First-principles data

Formula	System	Method	Remark	Result
an O vacancy with added 2 H near the interface of amorphous HfO2 on amorphous InGa3Zn2O8	2.0 Å into the amorphous HfO2 from interface 1	HISS	one site in one model; includes a wider rearrangement of the stack; a lower structure may be missing; not checked against measurements	E_b relative to 2 free H atoms (positive if bound), at fixed charge q = +2 3.92 eV
V_O + 2 H near the a-Al2O3/a-InGaZnO4 interface	5.1 Å deep in a-Al2O3, measured from interface 2	HSE06	one site in one model; includes a wider rearrangement of the stack; a lower structure may be missing; not checked against measurements	E_b relative to 2 free H atoms (positive if bound), at fixed charge q = +2 4.91 eV
an O vacancy with added 2 H near the interface of amorphous Al2O3 on bixbyite In2O3(001)	5.2 Å into the amorphous Al2O3 from interface 1	HISS	one site in one model; a nearby site is lower; a lower state of another sort isn't counted; a lower structure may be missing; the passivant doesn't stay bonded at the defect; includes a wider rearrangement of the stack; not checked against measurements	binding energy (positive if bound) relative to 2 free H atoms (Fermi level at the VBM of bixbyite In2O3) 12.27 eV; binding energy (positive if bound) relative to 2 free H atoms (Fermi level at mid-gap of bixbyite In2O3) 8.72 eV
an O vacancy with added 2 H near the interface of amorphous SiO2 on amorphous InGaZnO4 (model 2)	3.2 Å into the amorphous InGaZnO4 from interface 1	r²SCAN	one site in one model; the passivant doesn't stay bonded at the defect; the defect moves or rebonds away from this site; an unsure charge correction; its depth differs with its charge; not checked against measurements	binding energy of 2 H relative to free atoms (positive = bound), with the Fermi level at the conduction band minimum of amorphous InGaZnO4 6.68 eV